DFT results

Task: estimate the PET-OMat corrected by r2SCAN+rVV10, by classical dynamics result for trigonal sodium erbium chloride (Na₃ErCl₆) [P3̄c1, No. 165] (element: Na, temperature: 600, vacancies: 2).
Answer: log₁₀ Dtr of Na (or upper bound) at 600 K for a vacancy fraction of 2% on its sublattice (classical MD, DFT-corrected potential) -5.75 cm²/s, log Na-ion conductivity (or upper bound) at 600 K with 2% Na vacancies -0.69 log₁₀ of S/cm and activation energy for Na diffusion with 2% Na vacancies from MD with a DFT-corrected potential 0.49 eV